Compound, Case, Theory, Remark, Result
CO adlayer on the Si-terminated MoSi2(112) surface (tetragonal phase), simulation cell of 1.24 nm² in the surface plane, optB88-vdW//rev-vdW-DF2, not checked against measurements; the surface itself rearranges; at best metastable in rev-vdW-DF2, mean adsorption energy per adsorbate at 11.3 per nm² (negative values mean binding) -0.55 eV; mean adsorption energy per adsorbate at 14.5 per nm² (negative values mean binding) -0.36 eV
N(CH3)3-covered Al-terminated Al3Ta(110), simulation cell of 1.4 nm² in the surface plane, RPBE//rev-vdW-DF2, not checked against measurements, mean adsorption energy per adsorbate at 0.7 per nm² (negative values mean binding) -0.29 eV; mean adsorption energy per adsorbate at 1.4 per nm² (negative values mean binding) -0.22 eV; mean adsorption energy per adsorbate at 2.2 per nm² (negative values mean binding) -0.13 eV; mean adsorption energy per adsorbate at 2.9 per nm² (negative values mean binding) 0.13 eV
an adlayer of CO on Co/Si-terminated CoSi2(110), 1.21 nm² cell, RPBE//rev-vdW-DF2, "not checked against measurements; a forced packing, past saturation", mean adsorption energy per adsorbate at 11.5 per nm² (negative values mean binding) -0.56 eV
AlF/Ru(0001), simulation cell of 1.02 nm² in the surface plane, rev-vdW-DF2, not checked against measurements, mean adsorption energy per adsorbate at 1.0 per nm² (negative values mean binding) -2.90 eV; mean adsorption energy per adsorbate at 7.9 per nm² (negative values mean binding) -3.30 eV; mean adsorption energy per adsorbate at 11.8 per nm² (negative values mean binding) -3.23 eV; mean adsorption energy per adsorbate at 13.8 per nm² (negative values mean binding) -3.03 eV; mean adsorption energy per adsorbate at 14.7 per nm² (negative values mean binding) -2.94 eV; mean adsorption energy per adsorbate at 15.7 per nm² (negative values mean binding) -2.86 eV
adlayer of tmeda on Al/Co-terminated CoAl(110), "1.6 nm² cell, tmeda: tetramethylethylenediamine", rev-vdW-DF2, not checked against measurements, mean adsorption energy per adsorbate at 0.6 per nm² (negative values mean binding) -1.45 eV; mean adsorption energy per adsorbate at 1.3 per nm² (negative values mean binding) -1.32 eV; mean adsorption energy per adsorbate at 1.9 per nm² (negative values mean binding) -1.06 eV
"Ir(111) surface with adsorbed 1,3-cyclohexadiene", "1.61 nm² cell, chd: 1,3-cyclohexadiene", r2SCAN+rVV10//rev-vdW-DF2, not checked against measurements, mean adsorption energy per adsorbate at 0.6 per nm² (negative values mean binding) -3.01 eV; mean adsorption energy per adsorbate at 1.2 per nm² (negative values mean binding) -2.93 eV; mean adsorption energy per adsorbate at 1.9 per nm² (negative values mean binding) -2.84 eV; mean adsorption energy per adsorbate at 2.5 per nm² (negative values mean binding) -2.78 eV
an adlayer of P(CH3)3 on Al-terminated θ-CuAl2(001), 1.46 nm² cell, rev-vdW-DF2, not checked against measurements, mean adsorption energy per adsorbate at 0.7 per nm² (negative values mean binding) -1.19 eV; mean adsorption energy per adsorbate at 1.4 per nm² (negative values mean binding) -1.14 eV; mean adsorption energy per adsorbate at 2.1 per nm² (negative values mean binding) -1.09 eV; mean adsorption energy per adsorbate at 2.7 per nm² (negative values mean binding) -1.05 eV
an adlayer of NO on Al-terminated RuAl(100), 1.07 nm² cell, optB88-vdW//rev-vdW-DF2, not checked against measurements; the surface itself rearranges; at best metastable in rev-vdW-DF2, mean adsorption energy per adsorbate at 9.3 per nm² (negative values mean binding) -3.04 eV; mean adsorption energy per adsorbate at 10.2 per nm² (negative values mean binding) -2.85 eV; mean adsorption energy per adsorbate at 11.2 per nm² (negative values mean binding) -2.66 eV
NH3 overlayer on the Al-terminated (110) face of γ-TiAl, simulation cell of 1.37 nm² in the surface plane, RPBE//rev-vdW-DF2, not checked against measurements; the program warned about an electronic state, mean adsorption energy per adsorbate at 6.6 per nm² (negative values mean binding) -0.07 eV
an adlayer of AlCl on Pt(111), 1.29 nm² cell, r2SCAN+rVV10//rev-vdW-DF2, "not checked against measurements; may be far too high, as forms that rebuild the surface were set aside", mean adsorption energy per adsorbate at 9.3 per nm² (negative values mean binding) -4.23 eV
an adlayer of CO on Si-terminated MnP-type RhSi(011) (axes b < a < c), 1.58 nm² cell, RPBE//rev-vdW-DF2, not checked against measurements, mean adsorption energy per adsorbate at 0.6 per nm² (negative values mean binding) -0.81 eV; mean adsorption energy per adsorbate at 2.5 per nm² (negative values mean binding) -0.82 eV; mean adsorption energy per adsorbate at 5.1 per nm² (negative values mean binding) -0.84 eV; mean adsorption energy per adsorbate at 10.1 per nm² (negative values mean binding) -0.50 eV; mean adsorption energy per adsorbate at 10.7 per nm² (negative values mean binding) -0.40 eV; mean adsorption energy per adsorbate at 11.4 per nm² (negative values mean binding) -0.32 eV
N(CH3)3/Co(0001), simulation cell of 0.85 nm² in the surface plane, RPBE//rev-vdW-DF2, not checked against measurements, mean adsorption energy per adsorbate at 1.2 per nm² (negative values mean binding) 0.08 eV; mean adsorption energy per adsorbate at 2.4 per nm² (negative values mean binding) 0.33 eV
an adlayer of PF3 on Si-terminated Mo5Si3(110), 1.01 nm² cell, rev-vdW-DF2, not checked against measurements, mean adsorption energy per adsorbate at 1.0 per nm² (negative values mean binding) -1.23 eV; mean adsorption energy per adsorbate at 2.0 per nm² (negative values mean binding) -1.23 eV; mean adsorption energy per adsorbate at 3.0 per nm² (negative values mean binding) -1.23 eV; mean adsorption energy per adsorbate at 4.0 per nm² (negative values mean binding) -0.96 eV
CH3 adsorbed on Si/Ti-terminated Ti5Si3(0001), simulation cell of 1.44 nm² in the surface plane, optB88-vdW//rev-vdW-DF2, not checked against measurements; its magnetic state may differ from rev-vdW-DF2's; the program warned about an electronic state, mean adsorption energy per adsorbate at 5.6 per nm² (negative values mean binding) -2.24 eV; mean adsorption energy per adsorbate at 6.9 per nm² (negative values mean binding) -2.13 eV; mean adsorption energy per adsorbate at 8.3 per nm² (negative values mean binding) -2.04 eV
"IrSi(011) (Si termination, axes b < a < c) with a CO adlayer", simulation cell of 1.57 nm² in the surface plane, RPBE//rev-vdW-DF2, not checked against measurements, mean adsorption energy per adsorbate at 0.6 per nm² (negative values mean binding) -1.08 eV; mean adsorption energy per adsorbate at 2.5 per nm² (negative values mean binding) -1.07 eV; mean adsorption energy per adsorbate at 5.1 per nm² (negative values mean binding) -1.05 eV; mean adsorption energy per adsorbate at 10.2 per nm² (negative values mean binding) -0.63 eV; mean adsorption energy per adsorbate at 12.7 per nm² (negative values mean binding) -0.28 eV
an adlayer of CH3 on Mo(110), 1.12 nm² cell, RPBE//rev-vdW-DF2, "a forced packing, past saturation", mean adsorption energy per adsorbate at 11.6 per nm² (negative values mean binding) -1.02 eV